Simulation summary

Hg-doped InP (F-43m, 6.1×10²⁰ cm⁻³, 3.12% of In sites substituted), ordered neutral dopants, r2SCAN+rVV10 lattice parameters of the pristine host, spin-orbit coupling neglected by HSE06 on r²SCAN geometries (remark: not checked against measurements) → shift of the valence band edge on doping (aligned at the host's cores) 0.133 eV, spectral weight kept by the valence band edge 94 %, share of the valence band edge on Hg 3.6 %, shift of the conduction band edge on doping (aligned at the host's cores) 0.035 eV, spectral weight kept by the conduction band edge 100 %, share of the conduction band edge on Hg 1.1 %
bare iridium (111) substrate, band of the C-H stretch of CH3 bonded to N (the highest in wavenumber of 3 such; 2 modes per cell) at the reacting site before the step NMe2* + H* → HNMe2 (earlier: HNMe2 dissociates at a bond to H), lateral cell size 1.0 nm² by r²SCAN+rVV10 (remark: such values missed their lab check in r2SCAN+rVV10) → harmonic wavenumber (intensity-weighted mean) 3011 cm-1, anharmonic wavenumber (Morse estimate) 2863 cm-1, harmonic wavenumber with D in place of H 2205 cm-1
adsorbate-free amorphous Al2O3, one impact of a neutral 25 eV Ar atom, at normal incidence, lateral offsets 0.83 Å from O (1.5 Å down from the top) and 1.21 Å from Al (1.9 Å down from the top), surface at 0 K by r²SCAN molecular dynamics (remark: one trajectory, not a mean; a learned potential made the glass) → kinetic energy of the atoms that stay (at the run's end, after 266 fs) 6.39 eV, gain in potential energy (at the run's end, after 266 fs) 8.72 eV, energy carried off by the damping that stands for the surrounding solid (at the run's end, after 266 fs) 7.39 eV
Nb in Im-3m, In on Nb's site at the 1/2⟨111⟩ screw dislocation, Burgers vector 1/2⟨111⟩, line along ⟨111⟩, one defect per 8.5 Å of line by RPBE on PBEsol geometries (remark: the same calculation in r2SCAN missed its lab check in other metals; only the best place tried, as it's hardly bound or is repelled) → binding energy to the dislocation (positive if they attract) -0.07 eV
bare monoclinic HfO2(-111), C atom (in C2H6N; bonded to 3 H and N; one of 4 alike) of the adsorbed product of the step Hf(NMe2)3* → Hf(NMe2)2* + NMe2* (earlier: Hf(NMe2)4 dissociates at its bond to NMe2), coverage 0.76 per nm² by PBEsol ΔSCF on r²SCAN+rVV10 geometries (remark: its lab check passed, but had no case like this; the product may have lower forms) → core-level C 1s binding energy (from the vacuum level of the adsorbate-free surface, calibrated to one measured line) 290.17 eV
reaction MoCp(CO)2(NO)* → Mo(cyclo[CCHCHCHCH])(CO)2(NO)* + H* on Mo(110) precovered with 9.1 NH per nm², simulation cell of 1.75 nm² in the surface plane by harmonic transition-state theory on r²SCAN+rVV10//rev-vdW-DF2 (remark: the same calculation in rev-vdW-DF2 missed its lab check on clean surfaces' barriers; the layer has a lower arrangement that the search missed; the barrier may be too high, as the path starts above the reactants' lowest state; may be too fast, as any rise to the separated fragments isn't counted) → log10 of the forward rate constant in s⁻¹ (200 °C) -9.6, log10 of the forward rate constant in s⁻¹ (300 °C) -5.6, log10 of the forward rate constant in s⁻¹ (400 °C) -2.7, log10 of the reaction probability per collision from the gas (300 °C, if the layer doesn't block it) 0.0
bixbyite In2O3, substitutional As on the O site, total spin moment of 0 μB in the +5 charge state and 1 μB in the +4 charge state, with a metastable structure in the +5 charge state by HISS (remark: it has rearranged away from the named sites; one charge is never the lowest (negative U); an unsure charge correction) → mass-weighted displacement ΔQ between the charge states (+5/+4) 9.27 amu^½ Å, largest displacement of an atom between the charge states (+5/+4) 1.24 Å
β-Si3N4(10-10) with 4.5 NH2 and 4.5 NH per nm², band of the rock of NH2 bonded to Si (the higher in wavenumber of 2 such; one mode per cell) at the reacting site after the step N-H* + Hf(NMe2)4 → N-Hf(NMe2)3* + HNMe2, 1.3 nm² cell by DFT (PBEsol) (remark: not checked against measurements; the product may have lower forms; rough, from few k-points) → infrared intensity (per cell, summed over both in-plane directions) 170 km/mol